Computed values

| Crystal | Symmetry | Case | Functional | Remark | Result |
|---|---|---|---|---|---|
| monoclinic AlNbO4 | - | Si(Al) | r²SCAN with HSE06 band edges | further charges may be stable | donor ionization energy (0/+1) 0.61 eV |
| SrZr4(PO4)6 | R-3 | O vacancy, site 18f at 0.0 0.18 0.09 | DD-RSH-CAM | - | (-2/-1) defect level below the bottom of the conduction band 0.50 eV |
| barium titanium sulfide (Ba2TiS4) | Pnma, no. 62 | Cl(S), site 4c at 0.02 0.25 0.91 | DD-RSH-CAM | further charges may be stable | donor ionization energy (0/+1) 1.27 eV |
| Zn4V2O9 | P21 | interstitial Zn | r²SCAN with HSE06 band edges | - | donor ionization energy (0/+1) 0.88 eV |
| hafnium tungsten oxide (HfW2O8) | P213, no. 198 | Nb(Hf) | r²SCAN with HSE06 band edges | further charges may be stable | donor ionization energy (0/+1) 1.56 eV; (-1/0) defect level below the bottom of the conduction band 0.82 eV; (-2/-1) defect level below the bottom of the conduction band 0.18 eV |
| black P | Cmce | P vacancy | hybrid DFT (HSE06) | - | (-1/0) defect level below the bottom of the conduction band 0.51 eV |
| Mg4Nb2O9 | P-3c1 | Cl on O's site, site 12g at 0.03 0.35 0.92 | r²SCAN with HSE06 band edges | - | donor ionization energy (0/+1) 0.86 eV; (-1/0) defect level below the bottom of the conduction band 0.53 eV |
| barium indium oxide (Ba8In8O19) | Cm, no. 8 | Cl(O), site 4b at 0.28 0.39 0.22 | r²SCAN with HSE06 band edges | further charges may be stable | (-1/+1) defect level below the bottom of the conduction band 0.26 eV |
| hexagonal BaTiO3 | P63/mmc | interstitial Ti | r²SCAN with HSE06 band edges | further charges may be stable; The perfect crystal gains by a distortion that a defect or a carrier set off in another calculation, so it is probably unstable at 0 K, and these numbers are for the undistorted form | (+3/+4) defect level below the bottom of the conduction band 0.76 eV |
| Hf3O3N2 | Cmcm | S on N's site | r²SCAN with HSE06 band edges | - | (-1/+1) defect level below the bottom of the conduction band 1.28 eV; (-2/-1) defect level below the bottom of the conduction band 0.52 eV; (-3/-2) defect level below the bottom of the conduction band 0.24 eV |
| Lu3B5O12 | Pmna | Zr on Lu's site, site 4e at 0.13 0 0 | r²SCAN with HSE06 band edges | - | (-1/0) defect level below the bottom of the conduction band 0.22 eV |
| trigonal Te | P3121, no. 152 | H(i) | hybrid DFT (HSE06) | - | donor ionization energy (0/+1) 0.06 eV; (-1/0) defect level below the bottom of the conduction band 0.01 eV |